DFT results

Calculations on a Ga atom (bonded to 4 O; 2.75 Å from the defect) at interstitial H (charge -1; as a hydroxyl; nearest metals Ga at 2.4 Å, Zn at 2.5 Å, Ga at 2.7 Å, Zn at 2.8 Å and Ga at 2.9 Å) in non-crystalline Ga-Zn oxide of metal composition Ga:Zn = 2:1 with LAK on r2SCAN geometries (remark: such values missed their lab check; a learned potential made the glass; metals trap two of the electrons; includes a lasting rearrangement of the glass) yield a C_Q(⁷¹Ga) of 17.2 MHz.
With r2SCAN meta-GGA, we obtain for a Ga atom (bonded to 4 O at 1.86 to 1.91 Å) in amorphous In-Ga oxide (In:Ga = 1:2) (defect-free, quenched sample 7) (remark: such values missed their lab check; a learned potential made the glass; the sign means little, as η is near 1) a C_Q(⁷¹Ga) of 16.0 MHz and a η (EFG) of 0.95.
Calculations on a Ga atom (bonded to 5 O; to 4 O without the defect; 2.66 Å from the defect) at interstitial H (charge -1; as a hydroxyl; nearest metals Ga at 2.5 Å, Ga at 2.7 Å, In at 2.7 Å, In at 2.7 Å and Zn at 2.8 Å) in amorphous multicomponent oxide with In, Ga and Zn cations in a mole ratio of 1:4:1 with r2SCAN meta-GGA (remark: such values missed their lab check; a learned potential made the glass; metals trap two of the electrons, and in HSE06 such forms are almost never as stable as charge +1; includes a lasting rearrangement of the glass; the sign means little, as η is near 1) yield a C_Q(⁷¹Ga) of -15.2 MHz and a η (EFG) of 0.92.
With r2SCAN meta-GGA, we obtain for a Ga atom (bonded to 5 O; 3.93 Å from the defect) at interstitial H (charge -1; as H on metal; nearest metals Ga at 1.6 Å, Ga at 2.3 Å, Ga at 3.0 Å, Ga at 3.1 Å and Ga at 3.2 Å) in Ga2O3 (amorphous) (remark: such values missed their lab check; a learned potential made the glass; usually not the lowest form at this charge) a C_Q(⁷¹Ga) of -24.6 MHz and a η (EFG) of 0.85.
With LAK on r2SCAN geometries, we obtain for a Ga atom (neighbours O at 1.84, 1.89 and 1.90 Å; H at 1.55 Å; nearest metal Ga at 2.90 Å; 1.55 Å from the defect) at an O vacancy holding one H (charge +1; as H on metal; the missing O was bonded to 3 Ga; nearest metals Ga at 1.9 Å, Ga at 2.4 Å, Ga at 2.8 Å, Zn at 2.9 Å and Zn at 3.4 Å) in non-crystalline Ga-Zn oxide of metal composition Ga:Zn = 1:1 (remark: such values missed their lab check; a learned potential made the glass) a C_Q(⁷¹Ga) of -26.6 MHz and a η (EFG) of 0.60.
With r2SCAN meta-GGA, we obtain for a Ga atom (bonded to 4 O; 3.61 Å from the defect) at an O vacancy (charge +2; the missing O was bonded to 4 Ga; nearest metals Ga at 2.0 Å, Ga at 2.1 Å, Ga at 2.3 Å, Ga at 2.4 Å and Ga at 3.6 Å) in non-crystalline Ga-Zn oxide of metal composition Ga:Zn = 5:1 (remark: such values missed their lab check; a learned potential made the glass; the sign means little, as η is near 1) a C_Q(⁷¹Ga) of 18.8 MHz and a η (EFG) of 1.
Calculations on a Ga atom (bonded to 4 O at 1.81 to 1.88 Å) in non-crystalline In-Ga oxide of metal composition In:Ga = 1:5 (defect-free, quenched sample 4) with r2SCAN meta-GGA (remark: such values missed their lab check; a learned potential made the glass) yield a C_Q(⁷¹Ga) of 22.9 MHz and a η (EFG) of 0.49.